DFT results

Ag1 Au1 Hf1 (110) (P4/mmm), 5.0 Å thick film | hybrid DFT (HSE06) | density of states within about 0.2 eV of the Fermi level 0.289 states/eV per atom